DFT results

Q: What does HSE06 on r2SCAN geometries give for an In atom (bonded to 6 O; 3.69 Å from the defect) at two interstitial H from a split H2 (charge 0; as one H on metal and a hydroxyl; the metals nearest to either H are Zn at 1.7 Å, Zn at 1.8 Å, Zn at 2.2 Å, In at 2.6 Å and In at 2.8 Å) in amorphous In-Ga-Zn oxide (In:Ga:Zn = 2:1:3) (remark: such values missed their lab check, which had only other elements; a learned potential made the glass; the sign means little, as η is near 1)?
A: The ¹¹⁵In C_Q is 96 MHz.

Q: What does r²SCAN give for an In atom (bonded to 6 O at 2.08 to 2.31 Å) in In-Zn-O in the amorphous phase (In:Zn at. ratio 5:1) (defect-free, quenched sample 6) (remark: such values missed their lab check, which had only other elements; a learned potential made the glass)?
A: The ¹¹⁵In C_Q is -291 MHz and the ηQ is 0.28.